DFT results

[DFT-r2SCAN] (001) WSTe surface [#216], 5.1 Å film: mean distance to the nearest neighbour = 2.511 Å, distance between the film's outermost nuclei = 3.653 Å, shortest distance between two atoms = 2.358 Å
[DFT-r2SCAN] (100) TiIrAu surface [#12], 4.4 Å film: mean distance to the nearest neighbour = 2.530 Å, distance between the film's outermost nuclei = 3.074 Å, shortest distance between two atoms = 2.431 Å
[DFT-PBEsol] NbMnAs [P-62m], (10-10) surface, 22.3 Å film (remark: not the ground state; doubtful): mean distance to the nearest neighbour = 2.477 Å, distance between the film's outermost nuclei = 20.79 Å, shortest distance between two atoms = 2.354 Å
[DFT-r2SCAN] (11-20) GeSi5C2 surface [#156], 8.4 Å film: mean distance to the nearest neighbour = 2.006 Å, distance between the film's outermost nuclei = 8.163 Å, shortest distance between two atoms = 1.807 Å
[DFT-HSE06] (11-20) UBi2O6 surface [#164], 7.8 Å film: mean distance to the nearest neighbour = 2.098 Å, distance between the film's outermost nuclei = 6.019 Å, shortest distance between two atoms = 1.830 Å
[DFT-r2SCAN] (110) ScNiCu surface [#107], 11.3 Å film: mean distance to the nearest neighbour = 2.490 Å, distance between the film's outermost nuclei = 9.362 Å, shortest distance between two atoms = 2.392 Å
[DFT-r2SCAN] (110) MnRhNiGa surface [#216], 4.2 Å film: mean distance to the nearest neighbour = 2.509 Å, distance between the film's outermost nuclei = 2.529 Å, shortest distance between two atoms = 2.495 Å
[DFT-r2SCAN] (11-20) RbMnVBr6 surface [#149], 10.0 Å film: mean distance to the nearest neighbour = 2.587 Å, distance between the film's outermost nuclei = 10.11 Å, shortest distance between two atoms = 2.368 Å
[DFT-r2SCAN] (0001) Pd2AuSn4 surface [#166], 9.2 Å film: mean distance to the nearest neighbour = 2.733 Å, distance between the film's outermost nuclei = 7.345 Å, shortest distance between two atoms = 2.680 Å
[DFT-r2SCAN] (101) HfTi2Zn3 surface [#123], 12.0 Å film: mean distance to the nearest neighbour = 2.701 Å, distance between the film's outermost nuclei = 11.15 Å, shortest distance between two atoms = 2.622 Å
[DFT-HSE06] (100) Bi2O2Se surface [#15], 12.4 Å film: mean distance to the nearest neighbour = 2.281 Å, distance between the film's outermost nuclei = 10.66 Å, shortest distance between two atoms = 2.093 Å
[DFT-PBEsol] Mg2ZnO3, (001) film, about 13 Å thick ({100} on the underlying cubic axes), with Cd for the outermost Zn: mean distance to the nearest neighbour = 2.109 Å, height between the outermost atoms = 11.16 Å, distance from a replaced site to the nearest atom of the rest of the film = 2.125 Å
[DFT-HSE06] (100) GaB2P3 surface [#44], 8.4 Å film: mean distance to the nearest neighbour = 2.012 Å, distance between the film's outermost nuclei = 7.369 Å, shortest distance between two atoms = 1.926 Å
[DFT-r2SCAN] ScNiP [Pnma], (010) surface, 3.7 Å film: mean distance to the nearest neighbour = 2.326 Å, distance between the film's outermost nuclei = 1.880 Å, shortest distance between two atoms = 2.225 Å
[DFT-PBEsol] PaCl4 [I41/amd], (001) surface, 7.5 Å film: mean distance to the nearest neighbour = 2.628 Å, distance between the film's outermost nuclei = 6.230 Å, shortest distance between two atoms = 2.504 Å
[DFT-PBEsol] V3Mo, slab model of the (100) surface, about 9 Å thick ({100} on the underlying cubic axes), with Nb for the outermost V: mean distance to the nearest neighbour = 2.539 Å, height between the outermost atoms = 7.734 Å, distance from a replaced site to the nearest atom of the rest of the film = 2.477 Å
[DFT-r2SCAN] Ni2CuSb [Fm-3m], (110) surface, 6.3 Å film: mean distance to the nearest neighbour = 2.477 Å, distance between the film's outermost nuclei = 4.610 Å, shortest distance between two atoms = 2.414 Å
[DFT-r2SCAN] La3RhPt2Sn3 [P-62m], (10-10) surface, 19.7 Å film: mean distance to the nearest neighbour = 2.900 Å, distance between the film's outermost nuclei = 18.31 Å, shortest distance between two atoms = 2.760 Å
[DFT-PBEsol] (110) TiW2Mn surface [#216], 10.8 Å film: mean distance to the nearest neighbour = 2.586 Å, distance between the film's outermost nuclei = 8.758 Å, shortest distance between two atoms = 2.498 Å
[DFT-HSE06] (100) AgCd2GaSe4 surface [#121], 15.0 Å film: mean distance to the nearest neighbour = 2.483 Å, distance between the film's outermost nuclei = 15.47 Å, shortest distance between two atoms = 2.346 Å
[DFT-r2SCAN] RuIr3 [R-3m], (11-20) surface, 5.4 Å film: mean distance to the nearest neighbour = 2.535 Å, distance between the film's outermost nuclei = 3.727 Å, shortest distance between two atoms = 2.522 Å
[DFT-r2SCAN] (10-10) LuPtSn surface [#189], 19.1 Å film: mean distance to the nearest neighbour = 2.804 Å, distance between the film's outermost nuclei = 17.59 Å, shortest distance between two atoms = 2.695 Å
[DFT-r2SCAN] Ir3Rh3Pt [R-3], (0001) surface, 8.8 Å film: mean distance to the nearest neighbour = 2.652 Å, distance between the film's outermost nuclei = 6.757 Å, shortest distance between two atoms = 2.635 Å
[DFT-HSE06] (001) NiSiO3 surface [#15], 4.9 Å film: mean distance to the nearest neighbour = 1.686 Å, distance between the film's outermost nuclei = 3.535 Å, shortest distance between two atoms = 1.592 Å
[DFT-r2SCAN] (100) LaCuIn3 surface [#107], 9.0 Å film: mean distance to the nearest neighbour = 2.766 Å, distance between the film's outermost nuclei = 7.274 Å, shortest distance between two atoms = 2.532 Å
[DFT-HSE06] (11-20) MgCdS2 surface [#160], 10.2 Å film: mean distance to the nearest neighbour = 2.440 Å, distance between the film's outermost nuclei = 8.630 Å, shortest distance between two atoms = 2.352 Å
[DFT-r2SCAN] (0001) Fe3As surface [#194], 10.5 Å film: mean distance to the nearest neighbour = 2.534 Å, distance between the film's outermost nuclei = 8.891 Å, shortest distance between two atoms = 2.472 Å
[DFT-HSE06] (100) Mg2ZnSSe2 surface [#36], 12.3 Å film: mean distance to the nearest neighbour = 2.437 Å, distance between the film's outermost nuclei = 10.51 Å, shortest distance between two atoms = 2.384 Å
[DFT-r2SCAN] SrPt4Ga2 [P42/mnm], (001) surface, 10.0 Å film: mean distance to the nearest neighbour = 2.593 Å, distance between the film's outermost nuclei = 8.164 Å, shortest distance between two atoms = 2.460 Å
[DFT-r2SCAN] (10-10) LaPdHg surface [#189], 6.7 Å film: mean distance to the nearest neighbour = 2.885 Å, distance between the film's outermost nuclei = 4.971 Å, shortest distance between two atoms = 2.810 Å
[DFT-HSE06] (100) InAl2As3 surface [#31], 6.2 Å film: mean distance to the nearest neighbour = 2.473 Å, distance between the film's outermost nuclei = 4.816 Å, shortest distance between two atoms = 2.422 Å
[DFT-r2SCAN] (100) LaIrAuGa2 surface [#129], 4.3 Å film: mean distance to the nearest neighbour = 2.565 Å, distance between the film's outermost nuclei = 2.734 Å, shortest distance between two atoms = 2.464 Å